Simulation summary

Crystal, Symmetry, Case, Theory, Remark, Result
B2 ruthenium monoaluminide, No. 221, "Li_{Al}, 1 in 16", WC, -, density of states within about 0.4 eV of the Fermi level 0.830 states/eV per atom
Ni5Pd7, No. 12, -, DFT-r2SCAN, -, lattice constant a 13.60 Å; lattice constant b 2.715 Å; lattice constant c 10.76 Å; density 10.72 g/cm³; mean distance to the nearest neighbour 2.563 Å; β of the conventional cell 126.0 °
GaAlPtAg3, No. 6, -, SevenNet-l3i5 (machine-learned potential), -, shear modulus (Hill average) 16.73 GPa; Young's modulus (Hill average) 47.46 GPa; highest zone-centre vibration of the computed cell 312.5 cm⁻¹; Poisson's ratio (Hill average) 0.418; longitudinal speed of sound in a polycrystal 3.423 km/s; transverse speed of sound in a polycrystal 1.284 km/s
bismuth metasilicate, No. 36, -, GW (G0W0@HSE06), -, onset of strong absorption (10 per μm) 5.837 eV; reflectance at 589 nm 12.40 %; refractive index at 589 nm 2.087; extinction coefficient at 589 nm 0.000; refractive index at 193 nm 3.344; extinction coefficient at 193 nm 0.986
AgReF6, No. 148, "Fe_{Re}, 1 in 4", DFT-PBEsol, -, substitution energy 0.73 eV
anti-ReO3 cuprous nitride, -, "Ga_{Cu}, 1 in 24", r2SCAN+D3(BJ), -, computed gap between filled and empty levels 0.000 eV
La4N2Se3, C2/c, "Sb substituting for Se (14-fold site), 1 in 12", DFT-r2SCAN, -, lattice constant a 13.60 Å; lattice constant b 10.39 Å; lattice constant c 6.603 Å; mean distance from the doped site to its 14 nearest neighbours 3.536 Å; change in volume per atom 1.329 %
Na6MgSn2, C2/m, "(001) surface, 9.2 Å film", SOGGA, doubtful: it includes the strain energy of another functional's geometry, surface energy 0.26 J/m2
rutile-type iridium(IV) oxide, -, -, DFT-PBEsol, -, density of states within about 0.2 eV of the Fermi level 0.483 states/eV per atom
PdTi4, No. 139, "W_{Ti} (next to 1 Pd and 13 Ti), 1 in 20", mBEEF, -, density of states within about 0.4 eV of the Fermi level 1.096 states/eV per atom
W4Ta2CN5, No. 156, -, DFT-PBEsol, -, elastic constant C33 815.6 GPa; elastic constant C44 175.4 GPa; Poisson's ratio (Hill average) 0.263
TaNa2CsS4, No. 121, -, r2SCAN+SOC, -, mean electron effective mass 1.09 m_e
W5V5Ti2, No. 156, "Mn_{V} (next to 2 Ti, 3 V and 9 W), 1 in 15", DFT-r2SCAN, -, substitution energy 0.25 eV
Sn3In5Au2Cu2, No. 42, -, BEEF-vdW, -, density of states within about 0.4 eV of the Fermi level 0.344 states/eV per atom
Zn2LaSrSi2, No. 164, -, DFT-PBEsol, -, density of states within about 0.2 eV of the Fermi level 0.425 states/eV per atom; shear modulus (Hill average) 48.75 GPa; Young's modulus (Hill average) 117.7 GPa; elastic constant C11 156.9 GPa; elastic constant C12 31.30 GPa; elastic constant C13 36.90 GPa
KReO4, C2/c, "Sr substituting for K, 1 in 4", DFT-r2SCAN, doubtful, substitution energy -1.52 eV